Relaxed structures from a DFT study of these cases:
- the Σ17 (410)[001] symmetric tilt grain boundary in fcc Cu; pulled along its normal at 0 K with the lateral lattice held, 54-site bicrystal 3.6 Å across at its narrowest with boundaries 12 Å apart
- a perfect crystal of fcc Cu; pulled normal to (410) at 0 K with the lateral lattice held and no shear, in its smallest cell

They can include metastable forms, forms that only their symmetry keeps from distorting, and reference structures, such as a clean host or a free molecule. Many lattices were held, and may come from another functional. Learned potentials proposed many of the starting structures, and made any amorphous part.

A periodic cell (54 Cu atoms), relaxed in RPBE with the lattice held, which leaves a tensile stress of 7.1 GPa along z:
54
Lattice="3.6801 0 0 -1.84 7.5866 0 0 0 26.0988" pbc="T T T"
Cu 1.835 6.91 0.03
Cu -0.006 5.034 0.054
Cu -0.005 1.662 1.203
Cu -0.005 7.36 1.693
Cu 1.836 5.502 2.095
Cu -0.004 3.812 2.539
Cu 1.836 2.047 3.028
Cu -0.004 0.246 3.493
Cu -0.004 6.033 3.974
Cu 1.837 4.263 4.431
Cu -0.003 2.494 4.892
Cu 1.838 0.708 5.361
Cu 1.839 6.512 5.837
Cu -0.001 4.732 6.318
Cu 1.839 2.961 6.774
Cu 0 1.186 7.228
Cu 0.002 6.984 7.704
Cu 1.842 5.191 8.194
Cu 0.002 3.421 8.675
Cu 1.843 1.672 9.107
Cu 1.843 7.473 9.544
Cu 0.004 5.639 10.033
Cu 1.844 3.864 10.627
Cu 0.003 2.167 11.035
Cu 1.844 0.34 11.367
Cu 1.844 6.101 11.77
Cu 0.004 4.431 12.66
Cu 0.004 0.663 13.079
Cu 1.845 2.538 13.102
Cu 1.843 5.92 14.257
Cu 1.844 0.221 14.744
Cu 0.004 2.082 15.138
Cu 1.844 3.768 15.588
Cu 0.003 5.534 16.079
Cu 1.843 7.335 16.544
Cu 1.843 1.547 17.022
Cu 0.003 3.315 17.48
Cu 1.843 5.085 17.941
Cu 0.002 6.871 18.41
Cu 0.001 1.067 18.886
Cu 1.84 2.846 19.366
Cu 0.001 4.616 19.822
Cu 1.839 6.391 20.276
Cu 1.838 0.593 20.753
Cu -0.002 2.386 21.242
Cu 1.837 4.155 21.723
Cu -0.004 5.903 22.155
Cu -0.004 0.103 22.591
Cu 1.836 1.937 23.081
Cu -0.004 3.71 23.677
Cu 1.836 5.409 24.082
Cu -0.005 7.234 24.416
Cu -0.005 1.471 24.817
Cu 1.835 3.139 25.705

A periodic cell (54 Cu atoms), relaxed in RPBE with the lattice held, which leaves a tensile stress of 9.8 GPa along z:
54
Lattice="3.6801 0 0 -1.84 7.5866 0 0 0 26.8375" pbc="T T T"
Cu 1.834 6.89 0.042
Cu -0.007 5.006 0.067
Cu -0.007 1.686 1.225
Cu -0.007 7.368 1.759
Cu 1.833 5.522 2.182
Cu -0.006 3.818 2.681
Cu 1.834 2.048 3.142
Cu -0.006 0.266 3.602
Cu -0.005 6.057 4.1
Cu 1.835 4.282 4.576
Cu -0.005 2.506 5.056
Cu 1.836 0.726 5.526
Cu 1.837 6.536 6.006
Cu -0.002 4.756 6.5
Cu 1.838 2.983 6.976
Cu -0.001 1.207 7.44
Cu 0 7.01 7.921
Cu 1.841 5.222 8.415
Cu 0.002 3.448 8.917
Cu 1.842 1.696 9.363
Cu 1.843 7.502 9.812
Cu 0.004 5.681 10.299
Cu 1.845 3.899 10.888
Cu 0.004 2.185 11.344
Cu 1.845 0.38 11.681
Cu 1.845 6.144 12.095
Cu 0.006 4.448 12.866
Cu 0.005 0.69 13.462
Cu 1.846 2.574 13.486
Cu 1.845 5.895 14.644
Cu 1.846 0.213 15.178
Cu 0.006 2.058 15.601
Cu 1.845 3.762 16.098
Cu 0.005 5.532 16.56
Cu 1.844 7.314 17.02
Cu 1.844 1.524 17.518
Cu 0.004 3.299 17.995
Cu 1.844 5.074 18.474
Cu 0.003 6.854 18.944
Cu 0.002 1.044 19.424
Cu 1.841 2.824 19.918
Cu 0.001 4.597 20.394
Cu 1.841 6.372 20.858
Cu 1.839 0.57 21.339
Cu -0.002 2.358 21.832
Cu 1.838 4.132 22.336
Cu -0.003 5.885 22.781
Cu -0.004 0.078 23.23
Cu 1.836 1.899 23.717
Cu -0.005 3.68 24.306
Cu 1.836 5.396 24.761
Cu -0.006 7.202 25.1
Cu -0.005 1.437 25.513
Cu 1.834 3.133 26.285

A periodic cell (54 Cu atoms), relaxed in RPBE with the lattice held, which leaves a tensile stress of 11.8 GPa along z:
54
Lattice="3.6801 0 0 -1.84 7.5866 0 0 0 27.5761" pbc="T T T"
Cu -0.009 5.034 0.018
Cu 1.831 6.902 0.047
Cu -0.012 1.664 1.29
Cu -0.011 7.351 1.835
Cu 1.829 5.524 2.257
Cu -0.011 3.801 2.827
Cu 1.829 2.025 3.268
Cu -0.01 0.252 3.723
Cu -0.01 6.048 4.228
Cu 1.83 4.271 4.72
Cu -0.01 2.487 5.222
Cu 1.831 0.707 5.692
Cu 1.832 6.52 6.177
Cu -0.007 4.742 6.68
Cu 1.833 2.966 7.171
Cu -0.007 1.186 7.649
Cu -0.005 6.99 8.138
Cu 1.835 5.206 8.634
Cu -0.004 3.429 9.148
Cu 1.837 1.67 9.609
Cu 1.838 7.479 10.075
Cu -0.002 5.67 10.562
Cu 1.839 3.883 11.135
Cu -0.001 2.144 11.623
Cu 1.84 0.357 11.987
Cu 1.838 6.127 12.424
Cu -0.001 4.394 13.068
Cu 0.001 0.683 13.836
Cu 1.841 2.55 13.808
Cu 1.843 5.921 15.077
Cu 1.843 0.234 15.623
Cu 0.003 2.061 16.045
Cu 1.843 3.784 16.614
Cu 0.003 5.559 17.056
Cu 1.843 7.334 17.511
Cu 1.843 1.537 18.016
Cu 0.002 3.315 18.508
Cu 1.842 5.098 19.008
Cu 0.002 6.878 19.48
Cu 0 1.065 19.965
Cu 1.839 2.844 20.468
Cu -0.001 4.62 20.959
Cu 1.838 6.399 21.436
Cu 1.838 0.595 21.925
Cu -0.004 2.379 22.422
Cu 1.836 4.156 22.935
Cu -0.005 5.915 23.396
Cu -0.006 0.107 23.863
Cu 1.834 1.915 24.35
Cu -0.008 3.701 24.922
Cu 1.833 5.441 25.411
Cu -0.008 7.228 25.774
Cu -0.008 1.457 26.213
Cu 1.832 3.191 26.855

A periodic cell (54 Cu atoms), relaxed in RPBE with the lattice held, which leaves a tensile stress of 11.5 GPa along z:
54
Lattice="3.6801 0 0 -1.84 7.5866 0 0 0 27.9455" pbc="T T T"
Cu 1.833 6.92 0.052
Cu -0.009 1.521 1.463
Cu -0.009 7.246 1.899
Cu 1.831 5.459 2.355
Cu -0.008 3.698 2.994
Cu 1.832 1.92 3.393
Cu -0.009 0.148 3.832
Cu -0.008 5.956 4.323
Cu 1.833 4.178 4.834
Cu -0.008 2.381 5.343
Cu 1.832 0.601 5.802
Cu 1.834 6.423 6.282
Cu -0.005 4.647 6.78
Cu 1.835 2.867 7.272
Cu -0.005 1.084 7.755
Cu -0.003 6.89 8.244
Cu 1.838 5.111 8.733
Cu -0.001 3.334 9.234
Cu 1.839 1.565 9.703
Cu 1.84 7.379 10.186
Cu 0.001 5.593 10.667
Cu 1.841 3.801 11.194
Cu 0.001 2.023 11.687
Cu 1.842 0.249 12.117
Cu 1.842 6.053 12.586
Cu 0.002 4.276 13.027
Cu 1.843 2.461 13.671
Cu 0.003 0.664 14.024
Cu 1.846 6.071 15.45
Cu 1.845 0.344 15.878
Cu 0.005 2.124 16.349
Cu 1.844 3.89 16.983
Cu 0.005 5.667 17.377
Cu 1.845 7.438 17.817
Cu 1.845 1.631 18.308
Cu 0.003 3.409 18.821
Cu 1.844 5.206 19.329
Cu 0.004 6.985 19.788
Cu 0.003 1.163 20.268
Cu 1.84 2.939 20.766
Cu 0.001 4.718 21.258
Cu 1.84 6.501 21.741
Cu 1.84 0.694 22.23
Cu -0.002 2.473 22.719
Cu 1.837 4.25 23.221
Cu -0.003 6.018 23.689
Cu -0.004 0.206 24.171
Cu 1.835 1.993 24.654
Cu -0.005 3.782 25.184
Cu 1.834 5.558 25.672
Cu -0.006 7.333 26.099
Cu -0.007 1.531 26.571
Cu 1.834 3.306 27.024
Cu -0.006 5.12 27.668

A periodic cell (54 Cu atoms), relaxed in RPBE with the lattice held, which leaves a tensile stress of 12.0 GPa along z:
54
Lattice="3.6801 0 0 -1.84 7.5866 0 0 0 27.7608" pbc="T T T"
Cu 1.831 6.91 0.051
Cu -0.011 1.606 1.356
Cu -0.01 7.306 1.866
Cu 1.829 5.488 2.283
Cu -0.011 3.755 2.9
Cu 1.83 1.978 3.325
Cu -0.009 0.204 3.771
Cu -0.01 6.006 4.271
Cu 1.831 4.229 4.773
Cu -0.008 2.44 5.28
Cu 1.832 0.659 5.747
Cu 1.833 6.475 6.231
Cu -0.006 4.698 6.733
Cu 1.835 2.921 7.227
Cu -0.005 1.14 7.708
Cu -0.005 6.945 8.198
Cu 1.837 5.163 8.692
Cu -0.001 3.386 9.202
Cu 1.838 1.622 9.668
Cu 1.839 7.432 10.143
Cu -0.001 5.631 10.63
Cu 1.841 3.844 11.189
Cu 0.001 2.091 11.676
Cu 1.841 0.308 12.062
Cu 1.84 6.089 12.519
Cu -0.001 4.336 13.082
Cu 1.841 2.505 13.797
Cu 0.002 0.665 13.932
Cu 1.844 5.973 15.24
Cu 1.843 0.273 15.747
Cu 0.003 2.09 16.161
Cu 1.844 3.821 16.782
Cu 0.002 5.6 17.206
Cu 1.841 7.374 17.653
Cu 1.842 1.571 18.151
Cu 0.002 3.347 18.654
Cu 1.841 5.138 19.161
Cu 0.001 6.919 19.628
Cu 0.001 1.101 20.111
Cu 1.841 2.879 20.613
Cu -0.001 4.657 21.108
Cu 1.838 6.438 21.588
Cu 1.837 0.632 22.079
Cu -0.002 2.414 22.572
Cu 1.836 4.19 23.083
Cu -0.005 5.954 23.549
Cu -0.006 0.144 24.023
Cu 1.834 1.945 24.51
Cu -0.007 3.732 25.068
Cu 1.834 5.484 25.556
Cu -0.008 7.268 25.942
Cu -0.008 1.486 26.398
Cu 1.834 3.238 26.963
Cu -0.008 5.07 27.673

A periodic cell (1 Cu atom), relaxed in r2SCAN with the lattice held, which leaves a tensile stress of 0.8 GPa along z:
1
Lattice="1.7914 -1.7379 0.4345 1.7914 0.4345 1.7379 -1.7914 -1.7379 0.4345" pbc="T T T"
Cu 0 0 0

A periodic cell (1 Cu atom), relaxed in r2SCAN with the lattice held, which leaves a tensile stress of 6.3 GPa along z:
1
Lattice="1.7914 -1.7379 0.4475 1.7914 0.4345 1.7901 -1.7914 -1.7379 0.4475" pbc="T T T"
Cu 0 0 0

A periodic cell (1 Cu atom), relaxed in r2SCAN with the lattice held, which leaves a tensile stress of 11.0 GPa along z:
1
Lattice="1.7914 -1.7379 0.4605 1.7914 0.4345 1.8422 -1.7914 -1.7379 0.4605" pbc="T T T"
Cu 0 0 0

A periodic cell (1 Cu atom), relaxed in r2SCAN with the lattice held, which leaves a tensile stress of 14.9 GPa along z:
1
Lattice="1.7914 -1.7379 0.4736 1.7914 0.4345 1.8943 -1.7914 -1.7379 0.4736" pbc="T T T"
Cu 0 0 0

A periodic cell (1 Cu atom), relaxed in r2SCAN with the lattice held, which leaves a tensile stress of 18.0 GPa along z:
1
Lattice="1.7914 -1.7379 0.4866 1.7914 0.4345 1.9465 -1.7914 -1.7379 0.4866" pbc="T T T"
Cu 0 0 0

A periodic cell (1 Cu atom), relaxed in r2SCAN with the lattice held, which leaves a tensile stress of 20.4 GPa along z:
1
Lattice="1.7914 -1.7379 0.4996 1.7914 0.4345 1.9986 -1.7914 -1.7379 0.4996" pbc="T T T"
Cu 0 0 0

A periodic cell (1 Cu atom), relaxed in r2SCAN with the lattice held, which leaves a tensile stress of 22.3 GPa along z:
1
Lattice="1.7914 -1.7379 0.5127 1.7914 0.4345 2.0507 -1.7914 -1.7379 0.5127" pbc="T T T"
Cu 0 0 0

A periodic cell (1 Cu atom), relaxed in r2SCAN with the lattice held, which leaves a tensile stress of 23.6 GPa along z:
1
Lattice="1.7914 -1.7379 0.5257 1.7914 0.4345 2.1029 -1.7914 -1.7379 0.5257" pbc="T T T"
Cu 0 0 0

A periodic cell (1 Cu atom), relaxed in r2SCAN with the lattice held, which leaves a tensile stress of 24.6 GPa along z:
1
Lattice="1.7914 -1.7379 0.5388 1.7914 0.4345 2.155 -1.7914 -1.7379 0.5388" pbc="T T T"
Cu 0 0 0

A periodic cell (1 Cu atom), relaxed in r2SCAN with the lattice held, which leaves a tensile stress of 25.2 GPa along z:
1
Lattice="1.7914 -1.7379 0.5518 1.7914 0.4345 2.2072 -1.7914 -1.7379 0.5518" pbc="T T T"
Cu 0 0 0

A periodic cell (1 Cu atom), relaxed in r2SCAN with the lattice held, which leaves a tensile stress of 25.5 GPa along z:
1
Lattice="1.7914 -1.7379 0.5648 1.7914 0.4345 2.2593 -1.7914 -1.7379 0.5648" pbc="T T T"
Cu 0 0 0

A periodic cell (1 Cu atom), relaxed in r2SCAN with the lattice held, which leaves a tensile stress of 25.5 GPa along z:
1
Lattice="1.7914 -1.7379 0.5909 1.7914 0.4345 2.3636 -1.7914 -1.7379 0.5909" pbc="T T T"
Cu 0 0 0

A periodic cell (1 Cu atom), relaxed in r2SCAN with the lattice held, which leaves a tensile stress of 25.1 GPa along z:
1
Lattice="1.7914 -1.7379 0.6039 1.7914 0.4345 2.4157 -1.7914 -1.7379 0.6039" pbc="T T T"
Cu 0 0 0

A periodic cell (1 Cu atom), relaxed in r2SCAN with the lattice held, which leaves a tensile stress of 24.6 GPa along z:
1
Lattice="1.7914 -1.7379 0.617 1.7914 0.4345 2.4678 -1.7914 -1.7379 0.617" pbc="T T T"
Cu 0 0 0

A periodic cell (1 Cu atom), relaxed in r2SCAN with the lattice held, which leaves a tensile stress of 25.6 GPa along z:
1
Lattice="1.7914 -1.7379 0.5811 1.7914 0.4345 2.3245 -1.7914 -1.7379 0.5811" pbc="T T T"
Cu 0 0 0

A periodic cell (1 Cu atom), relaxed in PBEsol with the lattice held, which leaves a tensile stress of 0.8 GPa along z:
1
Lattice="1.7846 -1.7313 0.4328 1.7846 0.4328 1.7313 -1.7846 -1.7313 0.4328" pbc="T T T"
Cu 0 0 0

A periodic cell (1 Cu atom), relaxed in PBEsol with the lattice held, which leaves a tensile stress of 6.5 GPa along z:
1
Lattice="1.7846 -1.7313 0.4458 1.7846 0.4328 1.7833 -1.7846 -1.7313 0.4458" pbc="T T T"
Cu 0 0 0

A periodic cell (1 Cu atom), relaxed in PBEsol with the lattice held, which leaves a tensile stress of 11.4 GPa along z:
1
Lattice="1.7846 -1.7313 0.4588 1.7846 0.4328 1.8352 -1.7846 -1.7313 0.4588" pbc="T T T"
Cu 0 0 0

A periodic cell (1 Cu atom), relaxed in PBEsol with the lattice held, which leaves a tensile stress of 15.4 GPa along z:
1
Lattice="1.7846 -1.7313 0.4718 1.7846 0.4328 1.8871 -1.7846 -1.7313 0.4718" pbc="T T T"
Cu 0 0 0

A periodic cell (1 Cu atom), relaxed in PBEsol with the lattice held, which leaves a tensile stress of 18.5 GPa along z:
1
Lattice="1.7846 -1.7313 0.4848 1.7846 0.4328 1.9391 -1.7846 -1.7313 0.4848" pbc="T T T"
Cu 0 0 0

A periodic cell (1 Cu atom), relaxed in PBEsol with the lattice held, which leaves a tensile stress of 21.1 GPa along z:
1
Lattice="1.7846 -1.7313 0.4978 1.7846 0.4328 1.991 -1.7846 -1.7313 0.4978" pbc="T T T"
Cu 0 0 0

A periodic cell (1 Cu atom), relaxed in PBEsol with the lattice held, which leaves a tensile stress of 23.0 GPa along z:
1
Lattice="1.7846 -1.7313 0.5107 1.7846 0.4328 2.043 -1.7846 -1.7313 0.5107" pbc="T T T"
Cu 0 0 0

A periodic cell (1 Cu atom), relaxed in PBEsol with the lattice held, which leaves a tensile stress of 24.4 GPa along z:
1
Lattice="1.7846 -1.7313 0.5237 1.7846 0.4328 2.0949 -1.7846 -1.7313 0.5237" pbc="T T T"
Cu 0 0 0

A periodic cell (1 Cu atom), relaxed in PBEsol with the lattice held, which leaves a tensile stress of 25.4 GPa along z:
1
Lattice="1.7846 -1.7313 0.5367 1.7846 0.4328 2.1468 -1.7846 -1.7313 0.5367" pbc="T T T"
Cu 0 0 0

A periodic cell (1 Cu atom), relaxed in PBEsol with the lattice held, which leaves a tensile stress of 26.1 GPa along z:
1
Lattice="1.7846 -1.7313 0.5497 1.7846 0.4328 2.1988 -1.7846 -1.7313 0.5497" pbc="T T T"
Cu 0 0 0

A periodic cell (1 Cu atom), relaxed in PBEsol with the lattice held, which leaves a tensile stress of 26.5 GPa along z:
1
Lattice="1.7846 -1.7313 0.5627 1.7846 0.4328 2.2507 -1.7846 -1.7313 0.5627" pbc="T T T"
Cu 0 0 0

A periodic cell (1 Cu atom), relaxed in PBEsol with the lattice held, which leaves a tensile stress of 26.5 GPa along z:
1
Lattice="1.7846 -1.7313 0.5887 1.7846 0.4328 2.3546 -1.7846 -1.7313 0.5887" pbc="T T T"
Cu 0 0 0

A periodic cell (1 Cu atom), relaxed in PBEsol with the lattice held, which leaves a tensile stress of 26.2 GPa along z:
1
Lattice="1.7846 -1.7313 0.6016 1.7846 0.4328 2.4065 -1.7846 -1.7313 0.6016" pbc="T T T"
Cu 0 0 0

A periodic cell (1 Cu atom), relaxed in PBEsol with the lattice held, which leaves a tensile stress of 25.8 GPa along z:
1
Lattice="1.7846 -1.7313 0.6146 1.7846 0.4328 2.4585 -1.7846 -1.7313 0.6146" pbc="T T T"
Cu 0 0 0

A periodic cell (1 Cu atom), relaxed in PBEsol with the lattice held, which leaves a tensile stress of 26.6 GPa along z:
1
Lattice="1.7846 -1.7313 0.5789 1.7846 0.4328 2.3156 -1.7846 -1.7313 0.5789" pbc="T T T"
Cu 0 0 0

A periodic cell (1 Cu atom), relaxed in RPBE with the lattice held, which leaves a tensile stress of 0.7 GPa along z:
1
Lattice="1.84 -1.7851 0.4463 1.84 0.4463 1.7851 -1.84 -1.7851 0.4463" pbc="T T T"
Cu 0 0 0

A periodic cell (1 Cu atom), relaxed in RPBE with the lattice held, which leaves a tensile stress of 4.9 GPa along z:
1
Lattice="1.84 -1.7851 0.4597 1.84 0.4463 1.8386 -1.84 -1.7851 0.4597" pbc="T T T"
Cu 0 0 0

A periodic cell (1 Cu atom), relaxed in RPBE with the lattice held, which leaves a tensile stress of 8.5 GPa along z:
1
Lattice="1.84 -1.7851 0.473 1.84 0.4463 1.8922 -1.84 -1.7851 0.473" pbc="T T T"
Cu 0 0 0

A periodic cell (1 Cu atom), relaxed in RPBE with the lattice held, which leaves a tensile stress of 11.5 GPa along z:
1
Lattice="1.84 -1.7851 0.4864 1.84 0.4463 1.9458 -1.84 -1.7851 0.4864" pbc="T T T"
Cu 0 0 0

A periodic cell (1 Cu atom), relaxed in RPBE with the lattice held, which leaves a tensile stress of 13.9 GPa along z:
1
Lattice="1.84 -1.7851 0.4998 1.84 0.4463 1.9993 -1.84 -1.7851 0.4998" pbc="T T T"
Cu 0 0 0

A periodic cell (1 Cu atom), relaxed in RPBE with the lattice held, which leaves a tensile stress of 15.7 GPa along z:
1
Lattice="1.84 -1.7851 0.5132 1.84 0.4463 2.0529 -1.84 -1.7851 0.5132" pbc="T T T"
Cu 0 0 0

A periodic cell (1 Cu atom), relaxed in RPBE with the lattice held, which leaves a tensile stress of 17.1 GPa along z:
1
Lattice="1.84 -1.7851 0.5266 1.84 0.4463 2.1064 -1.84 -1.7851 0.5266" pbc="T T T"
Cu 0 0 0

A periodic cell (1 Cu atom), relaxed in RPBE with the lattice held, which leaves a tensile stress of 18.1 GPa along z:
1
Lattice="1.84 -1.7851 0.54 1.84 0.4463 2.16 -1.84 -1.7851 0.54" pbc="T T T"
Cu 0 0 0

A periodic cell (1 Cu atom), relaxed in RPBE with the lattice held, which leaves a tensile stress of 18.8 GPa along z:
1
Lattice="1.84 -1.7851 0.5534 1.84 0.4463 2.2135 -1.84 -1.7851 0.5534" pbc="T T T"
Cu 0 0 0

A periodic cell (1 Cu atom), relaxed in RPBE with the lattice held, which leaves a tensile stress of 19.3 GPa along z:
1
Lattice="1.84 -1.7851 0.5668 1.84 0.4463 2.2671 -1.84 -1.7851 0.5668" pbc="T T T"
Cu 0 0 0

A periodic cell (1 Cu atom), relaxed in RPBE with the lattice held, which leaves a tensile stress of 19.6 GPa along z:
1
Lattice="1.84 -1.7851 0.5802 1.84 0.4463 2.3206 -1.84 -1.7851 0.5802" pbc="T T T"
Cu 0 0 0

A periodic cell (1 Cu atom), relaxed in RPBE with the lattice held, which leaves a tensile stress of 19.5 GPa along z:
1
Lattice="1.84 -1.7851 0.6069 1.84 0.4463 2.4277 -1.84 -1.7851 0.6069" pbc="T T T"
Cu 0 0 0

A periodic cell (1 Cu atom), relaxed in RPBE with the lattice held, which leaves a tensile stress of 19.2 GPa along z:
1
Lattice="1.84 -1.7851 0.6203 1.84 0.4463 2.4813 -1.84 -1.7851 0.6203" pbc="T T T"
Cu 0 0 0

A periodic cell (1 Cu atom), relaxed in RPBE with the lattice held, which leaves a tensile stress of 18.8 GPa along z:
1
Lattice="1.84 -1.7851 0.6337 1.84 0.4463 2.5348 -1.84 -1.7851 0.6337" pbc="T T T"
Cu 0 0 0

A periodic cell (1 Cu atom), relaxed in RPBE with the lattice held, which leaves a tensile stress of 19.6 GPa along z:
1
Lattice="1.84 -1.7851 0.5969 1.84 0.4463 2.3876 -1.84 -1.7851 0.5969" pbc="T T T"
Cu 0 0 0
